DFT results

Formula, Space group, System, Theory, Remark, Result
Nb2WMo, P4/mmm, "neutral C interstitial, 32-atom cell", SOGGA, -, DOS near EF (about ±0.4 eV) 0.625 states/eV per atom
ordered Zr0.5Ti0.5Se2, P2/m, "Li atom occupying a Ti lattice site (LiTi), 1 out of 4", HSE06+D3(BJ), doubtful: this method may have relaxed the cell to another structure than the given one, DOS near EF (about ±0.4 eV) 0.205 states/eV per atom
Cr4GeC2As, P-6m2, -, OFR2, -, DOS near EF (about ±0.4 eV) 0.830 states/eV per atom; spin polarization ratio near the Fermi energy 19.79 %; largest on-site spin moment 1.249 μ_B
Al4Cu2Co, R-3m, "neutral vacant Co site (VCo), 28 atoms per supercell", PBEsol, -, DOS near EF (about ±0.4 eV) 0.478 states/eV per atom; net magnetic moment of the simulation cell (spin only) 0.000 μ_B; largest on-site spin moment 0.000 μ_B
Sc5Ru, P-1, -, HISS, -, DOS near EF (about ±0.4 eV) 0.742 states/eV per atom
In6Se3S2, C2/m, "neutral vacant Se site (VSe) (6-fold site), 33 atoms per supercell", r²SCAN, -, DOS near EF (about ±0.4 eV) 0.306 states/eV per atom
HfTa5Mo6, Immm, "neutral Hf-on-Ta antisite (site 1 of 3), 24-atom cell", HSE06, -, DOS near EF (about ±0.4 eV) 0.855 states/eV per atom
TiZr2Te6, -, "neutral vacant Te site (VTe) (next to 2 Ti and 1 Zr) in a sheet, 27 atoms per supercell", PBEsol, -, DOS near EF (about ±0.4 eV) 0.530 states/eV per atom
TaCoBa2O6, Fm-3m, -, AM05, -, DOS near EF (about ±0.4 eV) 0.218 states/eV per atom
AlInCu2Ni2Ti2, P-4m2, "neutral vacant Ti site (VTi) (14-fold site), 32 atoms per supercell", r2SCAN+rVV10, -, DOS near EF (about ±0.4 eV) 0.523 states/eV per atom
Al5Ag7Y, C2, -, optB88-vdW, -, DOS near EF (about ±0.4 eV) 0.297 states/eV per atom
Mo4Ta2C3, C2/m, "neutral vacant C site (VC) (next to 2 Mo and 4 Ta), 27 atoms per supercell", rMS-RPBEl, -, DOS near EF (about ±0.4 eV) 0.520 states/eV per atom
In5CaO8, F-43m, "Pb atom occupying an In lattice site (PbIn) (4-fold site), 1 out of 20", r²SCAN, -, DOS near EF (about ±0.4 eV) 0.075 states/eV per atom
AlNdGe2, P-3m1, -, PBEsol, -, DOS near EF (about ±0.4 eV) 1.619 states/eV per atom; spin polarization ratio near the Fermi energy 83.79 %; largest on-site spin moment 3.318 μ_B
MgIrCuAl, F-43m, "Pd substituting for Ir, 1 in 8", LDA, doubtful, DOS near EF (about ±0.4 eV) 0.370 states/eV per atom
Sn2Ni2Sb, P-1, "As atom occupying a Sb lattice site (AsSb), 1 out of 6", r²SCAN, -, DOS near EF (about ±0.4 eV) 0.440 states/eV per atom
Ta2NbW5, Pmm2, "neutral W-on-Ta antisite (12-fold site), 32-atom cell", HSE06, -, DOS near EF (about ±0.4 eV) 0.615 states/eV per atom
Pd3In, Pm-3m, "Mo substituting for In, 1 in 8", r²SCAN, -, DOS near EF (about ±0.4 eV) 0.567 states/eV per atom
Au2Pd6Zr, C2/m, -, BEEF-vdW, -, DOS near EF (about ±0.4 eV) 0.539 states/eV per atom
CuAu14Ge, Amm2, -, LDA, -, DOS near EF (about ±0.4 eV) 0.326 states/eV per atom
Ti3ScMg2S8, R-3m, -, HSE06, -, DOS near EF (about ±0.4 eV) 0.386 states/eV per atom
SnPt3La, P4mm, -, r²SCAN, -, DOS near EF (about ±0.4 eV) 0.399 states/eV per atom
Al3Pt2Sr2, C2/m, -, rev-vdW-DF2, -, DOS near EF (about ±0.4 eV) 0.448 states/eV per atom
GaAl15Ti4Hf4, Cm, far configuration, SG4, -, DOS near EF (about ±0.4 eV) 0.433 states/eV per atom
Ti2MoC3, Pnma, "Ta substituting for Ti (site 1 of 2), 1 in 16", PBEsol, -, DOS near EF (about ±0.4 eV) 0.351 states/eV per atom
W4PtCuAl10, Fmmm, -, AM05, -, DOS near EF (about ±0.4 eV) 0.362 states/eV per atom
yttrium hexaboride (YB6), Pm-3m, "Cr atom occupying an Y lattice site (CrY), 1 out of 4", r²SCAN, -, DOS near EF (about ±0.4 eV) 0.119 states/eV per atom; spin polarization ratio near the Fermi energy -0.41 %; net magnetic moment of the simulation cell (spin only) 4.354 μ_B; largest on-site spin moment 4.000 μ_B
Pd13Ag3, Amm2, "Cu substituting for Pd (site 5 of 7), 1 in 26", r²SCAN, -, DOS near EF (about ±0.4 eV) 1.284 states/eV per atom
Mg2RhAl4Ge2, C2/m, -, LDA, -, DOS near EF (about ±0.4 eV) 0.266 states/eV per atom
HfZrSbAs, P63mc, "Ta substituting for Zr, 1 in 8", mBEEF, -, DOS near EF (about ±0.4 eV) 0.296 states/eV per atom
V3S2, -, "Ti atom occupying a vanadium lattice site (Ti_{V}) (13-fold site) in a sheet, x_Ti = 16.7%", PBEsol, -, DOS near EF (about ±0.4 eV) 0.683 states/eV per atom
InNb4C2P, P-6m2, -, r²SCAN, -, DOS near EF (about ±0.4 eV) 0.397 states/eV per atom